Calculated properties

| Compound | Case | Theory | Remark | Result |
|---|---|---|---|---|
| [Pb(NH$_2$OH)(OH)(H$_2$O)$_4$]+ in aqueous media | distorted pentagonal pyramidal, singlet, ligand bound by 1 amine N, protonated at O on N; ligand, in any protonation state: hydroxylamine | B3LYP-D4/C-PCM with no outer waters | - | highest harmonic wavenumber 3847 cm-1 |
| hafnon (hafnium(IV) silicate) | vacancy on the O sublattice, lowest-energy configuration for each charge state | r2SCAN meta-GGA | not checked against measurements | relaxation volume (charge 0) -3.3 Å³; slope of the formation energy with tensile biaxial strain in the (001) plane (charge 0) 47 meV/%; slope of the formation energy with tensile strain under uniaxial stress along [100] (charge 0, minimum over orientations) 15 meV/%; slope of the formation energy with tensile strain under uniaxial stress along [100] (charge 0, maximum over orientations) 29 meV/% |